DFT results

1. a-InGaZnO4 (low density, 5.53 g/cc), In atom (bonded to 5 O; 2.46 Å from the defect) at an O vacancy (charge +2; the missing O was bonded to 1 In, 1 Ga and 2 Zn; nearest metals Ga at 2.4 Å, In at 2.5 Å, Zn at 2.5 Å, Zn at 2.8 Å and Ga at 3.2 Å): DFT-r2SCAN (remark: not checked against measurements; a learned potential made the glass; without the cell's charged background, about 0.2 eV higher per unit of positive charge; with the core hole its sign may differ) ΔE_B(In 1s, initial state) with respect to the pristine-film In average 0.13 eV, defect-induced initial-state shift in the In 1s binding energy of the same atom 0.43 eV